| crystal | system | method | remark | result |
|---|---|---|---|---|
| the gas-phase reaction [CuEt]2 → 2 CuEt | - | a collision-limit estimate on ωB97M-V//PBE0-D3(BJ) | not checked against measurements; unsure, as CCSD(T) disagrees; the dimer is a loose pair | log10 k∞ (s⁻¹), upper bound, 200 °C 6.7; log10 k∞ (s⁻¹), upper bound, 300 °C 8.9; log10 k∞ (s⁻¹), upper bound, 400 °C 10.3 |
| Σ59 (7-13)[11-2] symmetric tilt grain boundary in fcc Ag | - | r2SCAN + Landauer transport | this method missed its lab check | resistance-area product 0.157 fΩ m²; mean electron reflection probability 12.2 %; Landauer conductance per unit cross-sectional area 0.7758 ×10¹⁵ S/m² |
| thermal ALD of IrSi on Si-terminated IrSi(011) (axes b < a < c) from Ir(acac)(CO)2, then Si2Cl6, then H2 | doses: 10 Pa for 2 s then 100 Pa for 10 s then 100 Pa for 10 s, with 5 s purges, acac: acetylacetonate | a mean-field microkinetic model on r2SCAN+rVV10//rev-vdW-DF2 (worse than guessing on published processes) | this model missed its lab check; growth from the precursor alone may be false; the precursor already loosens a ligand as it lands; the model has no sink for the precursor's carbon, so any that stays limits growth; saturation is unsure, as dense layers rebuild the surface; self-limited growth, off the film's composition, with solid SiO2 favoured; not yet steady | net Ir gain per ALD cycle at a substrate temperature of 300 °C 0.99 atoms/nm²; net Si gain per ALD cycle at a substrate temperature of 300 °C 0.089 atoms/nm² |
| Si2H6(ad) → 2 SiH3(ad) on Mo(110) ((CH3)3CN precoverage: 2.9 nm⁻²) | in-plane cell area 1.75 nm² | harmonic transition-state theory on r2SCAN+rVV10//rev-vdW-DF2 | the same calculation in rev-vdW-DF2 missed its lab check on clean surfaces' barriers; it may split as it lands; the path may rise further; only an estimate, as no saddle converged | log10 kf(200 °C) in s⁻¹ 8.9; log10 kf(300 °C) in s⁻¹ 9.3; log10 kf(400 °C) in s⁻¹ 9.5 |